Calculated properties

cubic Mg₆TiO₈ (Fm3̄m) was studied in r²SCAN+rVV10, where its hole polaron level depth (ε_pol − E_VBM) equals 1.87 eV and its stabilisation energy of the self-trapped hole relative to the delocalised hole equals 0.55 eV.
Within r²SCAN, Sr3Al3N5 (P-1) is found to have a hole polaron level depth (ε_pol − E_VBM) of 0.68 eV and a stabilisation energy of the self-trapped hole relative to the delocalised hole of 0.25 eV.
moganite (SiO₂) was studied in r²SCAN, where its hole polaron level depth (ε_pol − E_VBM) equals 1.99 eV and its stabilisation energy of the self-trapped hole relative to the delocalised hole equals 0.709 eV.
LiVO3 (P21/c) was studied in r²SCAN+rVV10, where its hole polaron level depth (ε_pol − E_VBM) equals 2.27 eV and its stabilisation energy of the self-trapped hole relative to the delocalised hole equals 0.874 eV.
orthorhombic Ba₂ZnS₃ (Pnma) was studied in r²SCAN+rVV10, where its hole polaron level depth (ε_pol − E_VBM) equals 0.44 eV and its stabilisation energy of the self-trapped hole relative to the delocalised hole equals 0.07 eV.
Within r²SCAN, Th(SeO3)(SeO4) (P21/c) is found to have a hole polaron level depth (ε_pol − E_VBM) of 2.30 eV and a stabilisation energy of the self-trapped hole relative to the delocalised hole of 0.72 eV.
Within r²SCAN, triclinic Ca₂V₂O₇ (P1̄) is found to have a hole polaron level depth (ε_pol − E_VBM) of 2.23 eV and a stabilisation energy of the self-trapped hole relative to the delocalised hole of 0.707 eV.
hexagonal BaHfSi₃O₉ (P6̄c2) was studied in r²SCAN, where its hole polaron level depth (ε_pol − E_VBM) equals 2.19 eV and its stabilisation energy of the self-trapped hole relative to the delocalised hole equals 0.791 eV.
Within r²SCAN, monoclinic AlNbO4 (C2/m) is found to have a hole polaron level depth (ε_pol − E_VBM) of 1.77 eV and a stabilisation energy of the self-trapped hole relative to the delocalised hole of 0.558 eV.
Within r²SCAN, alpha-SrSiO₃ (C2/c) is found to have a hole polaron level depth (ε_pol − E_VBM) of 2.38 eV and a stabilisation energy of the self-trapped hole relative to the delocalised hole of 0.903 eV.
Within r²SCAN+rVV10, tetragonal Si₂H₂S₃ (P4̄2₁c) is found to have a hole polaron level depth (ε_pol − E_VBM) of 0.79 eV and a stabilisation energy of the self-trapped hole relative to the delocalised hole of 0.13 eV.
KLiF2 (P4/nmm) was studied in r²SCAN+rVV10, where its hole polaron level depth (ε_pol − E_VBM) equals 4.57 eV, its stabilisation energy of the self-trapped hole relative to the delocalised hole equals 1.76 eV and its energy barrier for small-polaron hopping of holes equals 0.182 eV.